Calculated properties

## 2×10¹³ cm⁻³ Ge-doped GaAs with +0.48% lattice strain
VASP (r2SCAN) results
binding energy (BE): 26.0 meV
r_rms: 3.69 nm
dopant freeze-out temperature: 36.5 K

## Si with 1×10¹⁷ cm⁻³ Ga at +0.45% strain
VASP (PBEsol) results
binding energy (BE): 41.0 meV
r_rms: 2.61 nm
dopant freeze-out temperature: 161 K

## 2×10¹³ cm⁻³ Zn-doped InP with +0.5% lattice strain
VASP (r2SCAN) results
binding energy (BE): 39.2 meV
r_rms: 2.59 nm
dopant freeze-out temperature: 48.8 K

## GaP:Mg ([Mg] = 4×10¹⁶ cm⁻³, ε = −0.4%)
effective-mass theory with HSE06 parameters and dopant level results
binding energy (BE): 46.7 meV
r_rms: 2.46 nm

## cadmium-doped GaP (doping level 1×10¹⁷/cm³, strain +0.32%)
VASP (r2SCAN) results
binding energy (BE): 68.9 meV
r_rms: 1.80 nm
dopant freeze-out temperature: 211 K

## InP:Cd (N_Cd = 1×10¹⁵ cm⁻³, ε = +0.53%)
effective-mass theory with HSE06 parameters and dopant level results
binding energy (BE): 40.3 meV
r_rms: 2.52 nm